DFT results

SiO2 on Si(001) under 1.5% biaxial compression, Si atom (bonded to 4 O at 1.61 to 1.62 Å; bonded to the added O; 4.7 Å into the amorphous SiO2 from the interface) at interstitial O (charge -1; spin moment 1 μB; 4.1 Å into the amorphous SiO2 from the interface) in a stack by HSE06 ΔSCF (remark: atoms' shifts narrowly missed their lab check; one small model of the interface; the mean of any spin-split line; includes a wider rearrangement of the stack; atoms move off their sites; a lower structure may be missing; the frozen core made Si's shifts 12% too large in test molecules; not converged with the cell's size) -> core-level Si 2p binding-energy shift (relative to the same atom without the defect) -0.42 eV
SiO2/4H-SiC(11-20) structure after nitridation, Si atom (bonded to 4 C at 1.88 to 1.90 Å; 4.2 Å from the defect's centre; 6.8 Å into the 4H-SiC from the other interface) at interstitial H (charge +1; 7.3 Å into the 4H-SiC from the interface) in a stack by PBEsol ΔSCF on HSE06 geometries (remark: atoms' shifts narrowly missed their lab check; one small model of the interface; the frozen core made Si's shifts 12% too large in test molecules) -> core-level Si 2p binding-energy shift (relative to the mean line inside the 4H-SiC without the defect) 0.36 eV, initial-state part of the Si 2p shift (relative to the mean line inside the 4H-SiC without the defect) 0.37 eV, final-state (screening) part of the Si 2p shift (relative to the mean line inside the 4H-SiC without the defect) -0.01 eV
4H-SiC (space group P63mc, hexagonal), Ti-for-Si substitution neighboring a F-for-C substitution (TiSi–FC), 4H polytype, charge -1, on the C site with 4 Si at 1.89 Å and the Si site with 4 C at 1.89 to 1.90 Å, atom: Si with 1 F at 1.60 Å and 3 C at 1.83 to 1.84 Å, 1.6 Å from the defect by HSE06 ΔSCF on r2SCAN geometries (remark: such values missed their lab check; the frozen core may make Si's shifts 10 to 20% too large) -> core-level Si 2p binding-energy shift (relative to the same site in the perfect crystal) 0.52 eV, core-level Si 2p binding-energy shift (relative to the mean over Si's sites in the perfect crystal) 0.50 eV
interface model of monoclinic HfO2(001) on a-SiO2, Si atom (bonded to 5 O at 1.65 to 1.83 Å; 2.3 Å from the defect's centre; 1.1 Å into the amorphous SiO2 from the interface) at interstitial H (charge +1; 1.5 Å into the amorphous SiO2 from the interface) in a stack by PBEsol ΔSCF on HSE06 geometries (remark: atoms' shifts narrowly missed their lab check; one small model of the interface; the frozen core made Si's shifts 12% too large in test molecules) -> core-level Si 2p binding-energy shift (relative to the mean line inside the amorphous SiO2 without the defect) 0.09 eV, initial-state part of the Si 2p shift (relative to the mean line inside the amorphous SiO2 without the defect) 0.74 eV, final-state (screening) part of the Si 2p shift (relative to the mean line inside the amorphous SiO2 without the defect) -0.65 eV
HfO2/SiO2 gate stack on Si(001), Si atom (bonded to 1 P at 2.31 Å and 3 Si at 2.35 to 2.37 Å; bonded to the added P; 1.8 Å into the Si from the Si/SiO2 interface at the channel's lower face) at a Si dangling bond (backed by two Si and one O) with P in place of the Si (charge 0; 0.4 Å into the Si from the Si/SiO2 interface at the channel's lower face) in a stack by HSE06 ΔSCF (remark: atoms' shifts narrowly missed their lab check; one small model of the interface; the frozen core made Si's shifts 12% too large in test molecules) -> core-level Si 2p binding-energy shift (relative to the same atom without the defect) 0.28 eV
SiO2 on Si0.75Ge0.25(110) strained to Si, Si atom (bonded to 3 Si at 2.35 to 2.37 Å; 0.0 Å from the defect's centre; 0.6 Å into the Si0.75Ge0.25 from the interface) at a Si dangling bond (backed by three Si, a centre of the Pb family) (charge -1; 0.6 Å into the Si0.75Ge0.25 from the interface) in a stack by PBEsol ΔSCF on HSE06 geometries (remark: atoms' shifts narrowly missed their lab check; one small model of the interface; the frozen core made Si's shifts 12% too large in test molecules) -> core-level Si 2p binding-energy shift (relative to the same atom without the defect) -1.30 eV, initial-state part of the Si 2p shift (relative to the same atom without the defect) -1.03 eV, final-state (screening) part of the Si 2p shift (relative to the same atom without the defect) -0.27 eV